{"formula": "gaseous B(OEt)", "case": "name: ethoxoboron", "xc": "binary-encounter-Bethe (BEB) theory on Hartree-Fock orbitals with an ωB97M-V threshold", "remark": "this method missed its lab check", "maximum of the total ionization cross section σ_ion(E) for electron collisions [Å²]": 8.27}
{"formula": "gaseous BMe2(AsH3)", "case": "name: (arsine)dimethylboron", "xc": "binary-encounter-Bethe (BEB) theory on Hartree-Fock orbitals with an ωB97M-V threshold", "remark": "this method missed its lab check", "maximum of the total ionization cross section σ_ion(E) for electron collisions [Å²]": 13.8}
{"formula": "gaseous SiCl(OH)2", "case": "name: chlorodihydroxosilicon", "xc": "binary-encounter-Bethe (BEB) theory on Hartree-Fock orbitals with an ωB97M-V threshold", "remark": "this method missed its lab check", "maximum of the total ionization cross section σ_ion(E) for electron collisions [Å²]": 9.03}
{"formula": "gaseous SiH2(nBu)", "case": "name: butyldihydridosilicon", "xc": "binary-encounter-Bethe (BEB) theory on G0W0 levels//ωB97X-D3(BJ)", "remark": "this method missed its lab check", "maximum of the total ionization cross section σ_ion(E) for electron collisions [Å²]": 16.3}
{"formula": "gaseous ZnEt(NEtMe)", "case": "name: ethyl(ethylmethylamido)zinc", "xc": "binary-encounter-Bethe (BEB) theory on Hartree-Fock orbitals with an ωB97M-V threshold", "remark": "this method missed its lab check", "maximum of the total ionization cross section σ_ion(E) for electron collisions [Å²]": 19.0}
{"formula": "gaseous Si(O)HMe", "case": "name: hydrido(methyl)oxosilicon", "xc": "binary-encounter-Bethe (BEB) theory on G0W0 levels//ωB97X-D3(BJ)", "remark": "this method missed its lab check", "maximum of the total ionization cross section σ_ion(E) for electron collisions [Å²]": 8.24}
{"formula": "gaseous SiCl2(thf)", "case": "name: dichloro(tetrahydrofuran)silicon", "xc": "binary-encounter-Bethe (BEB) theory on Hartree-Fock orbitals with an ωB97M-V threshold", "remark": "this method missed its lab check", "maximum of the total ionization cross section σ_ion(E) for electron collisions [Å²]": 20.3}
{"formula": "gaseous CH3Br", "case": "name: bromomethane", "xc": "binary-encounter-Bethe (BEB) theory on G0W0 levels//ωB97X-D3(BJ)", "remark": "this method missed its lab check", "maximum of the total ionization cross section σ_ion(E) for electron collisions [Å²]": 7.55}